Computed values

Meep, on r²SCAN run on Ni6Gd3Si2 (space group Im-3m) finished: wire-grid extinction ratio at 365 nm = 26.8 dB, wire-grid transmittance at 365 nm = 66 %
r2SCAN run on Al3Ba3N5 (space group C2/c) finished: magnetic moment = 0.00 μB/atom